Compound & Symmetry & Case & Theory & Number of unpaired electrons in the 0 charge state & Number of unpaired electrons in the -1 charge state \\
\hline
orthorhombic SiP & Cmc21 & C on P's site, site 4a at 0 0.11 0.35 & r²SCAN+rVV10 with HSE06 band edges & 1 & 0.00 \\